## RbPd4As2 [Cmmm]
r2SCAN meta-GGA results
V/N: 21.1 Å³ per atom